Calculated properties

compound  case  functional  remark  result
amorphous In-Ga-O with In:Ga = 1:1  Ga atom (bonded to 4 O; 3.17 Å from the defect) at an O vacancy (charge +2; the missing O was bonded to 2 In and 2 Ga; nearest metals Ga at 2.0 Å, Ga at 2.1 Å, In at 2.4 Å, In at 2.5 Å and Ga at 3.2 Å)  HSE06 on r2SCAN geometries  such values missed their lab check; a learned potential made the glass  quadrupole coupling C_Q of ⁷¹Ga 13.1 MHz
4H-SiC(0001) surface with every top-layer Si capped by one H, after 3.1 H per nm² are exchanged for I  reaction H(surface) + HI(g) → I(surface) + H2(g), lateral cell area of 0.98 nm²  r2SCAN+rVV10  this method missed its lab check on metals; on the hexagonally stacked one of this polytype's two terraces  mean reaction energy (from zero up to this coverage) -0.85 eV; mean reaction energy (from 1.0 per nm² up to this coverage) -0.85 eV
a-InGaZnO (In:Ga:Zn = 2:3:1)  O atom (bonded to 2 In and 1 Ga; 3.09 Å from the defect) at an O vacancy with one H 2.9 Å away (charge -1; as H on metal; the missing O was bonded to 2 In and 2 Ga; the metals nearest to the vacant site are Zn at 0.9 Å, In at 2.2 Å, In at 2.4 Å, Ga at 2.6 Å and Zn at 3.4 Å)  r²SCAN  such values missed their lab check; a learned potential made the glass; metals trap two of the electrons, and in HSE06 such forms are almost never as stable as charge +1  quadrupole coupling C_Q of ¹⁷O 4.93 MHz; field-gradient asymmetry η 0.61
amorphous InGaZnO4 of low density (5.53 g/cm³)  13 O atoms (those within 4 Å of the defect) at an O vacancy holding one H (charge -1; as H on metal; the missing O was bonded to 3 In and 1 Zn; nearest metals Zn at 2.1 Å, In at 2.3 Å, In at 2.5 Å, In at 2.5 Å and In at 2.8 Å)  r²SCAN  not checked against measurements; a learned potential made the glass; it may ionize in a larger cell; metals trap two of the electrons, and in HSE06 such forms are almost never as stable as charge +1; without the cell's charged background, about 0.2 eV higher per unit of positive charge  mean initial-state O 1s binding-energy shift (relative to the same atoms without the defect) -0.19 eV